Computed values

| formula | space group | case | experiment | theory | remark | result |
|---|---|---|---|---|---|---|
| TiAu2 | I4/mmm | - | - | DFT (PBE) | - | computed VBM–CBM gap 0.00 eV |
| HfZrNbS6 | Cm | P substituting for S (next to 1 Nb and 2 Zr), 8.33% P | - | DFT-LDA | doubtful | electronic density of states near the Fermi level (within about 0.4 eV) 0.250 states/eV per atom |
| Mg2Zn3O5 | Cm | Ag substituting for Zn (site 3 of 3), 1 in 9 | Zn0.6Mg0.4O (alloy, wurtzite, P63mc): optical gap 4.35 eV (film, 298 K, direct-gap plot, excitonic edge, barrier layer, optical transmittance) | hybrid DFT (HSE06) | - | computed widest band gap in the vicinity of the Fermi level 1.842 eV; computed occupied-unoccupied gap 0.883 eV; total magnetic moment per cell 1 μ_B; maximum site-projected spin moment 0.381 μ_B |
| Mg2ZnO3 | P-3m1 | - | - | r2SCAN+D4 | - | computed VBM–CBM gap 3.85 eV |
| As2Se3 | C2/m | sheet, 1 layer | - | rev-vdW-DF2 | doubtful: it includes the strain energy of another functional's geometry | formation energy -0.03 eV/atom |
| BaGa2As2(0 1 0) | #14 | 4.9 Å thick layer | - | DFT (PBEsol) | - | EA 2.94 eV |
| rhombohedral Sb | #166 | neutral boron interstitial, 32-atom supercell | - | vdW-DF-C09 | - | electronic density of states near the Fermi level (within about 0.4 eV) 0.365 states/eV per atom |
| GaAlSb2 | #160 | - | - | DFT-LDA | - | volume 28.1 Å^3/atom |